DFT results

With r2SCAN+rVV10, we obtain for neutral antisite arsenic on the palladium sublattice (AsPd) (14-fold site) in Pd3As [P1, triclinic] (32-atom cell) a density of states within about 0.4 eV of the Fermi level of 0.395 states/eV per atom.
With sX-LDA, we obtain for a germanium-for-carbon substitution (GeC) (site 3 of 8) in Ta3Si5C8 [P3m1, trigonal] (12.5% Ge) a density of states within about 0.4 eV of the Fermi level of 0.282 states/eV per atom.
With HSE12, we obtain for NbNi3 [R-3m, rhombohedral] a density of states within about 0.4 eV of the Fermi level of 0.287 states/eV per atom.
Calculations on a gold-for-platinum substitution (Au_Pt) (site 2 of 3) in V4MoPt5 [P4/mmm, tetragonal] (10% Au) with SCAN+rVV10 yield a density of states within about 0.4 eV of the Fermi level of 0.659 states/eV per atom.
Calculations on Ba3FeTa2O9 [P-3m1, trigonal] with DFT (PBEsol) yield a density of states within about 0.4 eV of the Fermi level of 0.198 states/eV per atom, a spin polarisation near the Fermi level of -99.96 %, a shear modulus (Hill average) of 78.64 GPa, a Young's modulus (Hill average) of 202.0 GPa, an elastic constant C11 of 268.1 GPa and an elastic constant C12 of 103.3 GPa.
With TASK, we obtain for RhIr2Te6 [C2/m, monoclinic] a density of states within about 0.4 eV of the Fermi level of 0.237 states/eV per atom.
With mTASK, we obtain for ZrCoCu4 [F-43m] a density of states within about 0.4 eV of the Fermi level of 0.488 states/eV per atom, a spin polarisation near the Fermi level of -13.54 % and a largest spin moment on one atom of 2.013 μB.
Calculations on neutral antisite arsenic on the zirconium sublattice (AsZr) in ordered Zr0.5Ti0.5As [R3m, rhombohedral] (28-atom cell) with r2SCAN meta-GGA yield a density of states within about 0.4 eV of the Fermi level of 0.362 states/eV per atom.
Calculations on a strontium-for-calcium substitution (SrCa) (11-fold site) in Ca2AuGe2 [C2/m, monoclinic] (1 in 12) with BEEF-vdW yield a density of states within about 0.4 eV of the Fermi level of 0.313 states/eV per atom.
Calculations on CaPd2P2 [P2/m, monoclinic] with HSE06 hybrid DFT yield a density of states within about 0.4 eV of the Fermi level of 0.256 states/eV per atom.
With DFT (PBEsol), we obtain for Ca2ZnSn [P4/mmm, tetragonal] a density of states within about 0.4 eV of the Fermi level of 0.433 states/eV per atom.
With DFT-LDA, we obtain for W substituting for Ti (next to 8 Al and 4 Ti) in Ti3AgAl4 [P2/m] (16.7% W) a density of states within about 0.4 eV of the Fermi level of 0.655 states/eV per atom.
Calculations on neutral antisite zirconium on the hafnium sublattice (ZrHf) in ScHfZr2 [P4/mmm, tetragonal] (32-atom cell) with vdW-DF-cx yield a density of states within about 0.4 eV of the Fermi level of 1.454 states/eV per atom.
Calculations on neutral antisite palladium on the arsenic sublattice (PdAs) in BaLaPd2As2 [P-3m1, trigonal] (24-atom cell) with MS-B86bl yield a density of states within about 0.4 eV of the Fermi level of 0.404 states/eV per atom.
Calculations on a bismuth-for-tantalum substitution (BiTa) in TaSi4C5 [P3m1, trigonal] (1 in 4) with r2SCAN-L yield a density of states within about 0.4 eV of the Fermi level of 0.174 states/eV per atom.
Calculations on CrPt2Al4 [C2/m] with r2SCAN meta-GGA yield a density of states within about 0.4 eV of the Fermi level of 0.177 states/eV per atom and a largest spin moment on one atom of 3.314 μB.